Simulation summary

monoclinic HfO2(001) slab supported on non-crystalline SiO2, O vacancy (charge +2; 6.2 Å into the amorphous SiO2 from the interface; nearest its centre are O at 2.1 Å, O at 2.1 Å and O at 2.2 Å) in a stack
functional: PBEsol on HSE06 geometries
remark: atoms' shifts narrowly missed their lab check; one small model of the interface; includes a wider rearrangement of the stack; not converged with the cell's size
initial-state O 1s binding-energy shift caused by the defect (one atom 2.1 Å from the defect's centre, the lower in value of 2 sorts there): 0.40 eV
initial-state O 1s binding-energy shift caused by the defect (one atom 2.1 Å from the defect's centre, the higher in value of 2 sorts there): 1.35 eV
initial-state O 1s binding-energy shift caused by the defect (one atom 2.2 Å from the defect's centre): 0.53 eV
initial-state Si 2p binding-energy shift caused by the defect (one atom 2.3 Å from the defect's centre, the lower in value of 2 sorts there): 0.61 eV
initial-state Si 2p binding-energy shift caused by the defect (one atom 2.3 Å from the defect's centre, the higher in value of 2 sorts there): 1.78 eV
initial-state O 1s binding-energy shift caused by the defect (one atom 2.4 Å from the defect's centre): 1.26 eV

(B, F) co-doped rutile TiO2 with 1 B replacing Ti and 1 F replacing O in 16 formula units, most stable of the configurations considered, sp. gr. P1, a ≤ b (ideal rutile axes), single domain at 0 K, cell fixed at its stress-free shape and volume
functional: r²SCAN+rVV10 with PBEsol's Born charges and ε∞
remark: this method missed its lab check; the rutile cell can't hold a distortion that may lower it; the cell is polar, so this may be a frozen ferroelectric's response; undoped rutile TiO2 comes out much too soft
permittivity between fields of ±1 MV/cm (along c): 147
polarization induced by 1 MV/cm (along c, in the stiffer sense): 12.85 μC/cm²
energy density stored at 1 MV/cm (along c, in the stiffer sense): 6.10 J/cm³
polarization induced by 1 MV/cm (along c, in the softer sense): 13.09 μC/cm²
energy density stored at 1 MV/cm (along c, in the softer sense): 6.17 J/cm³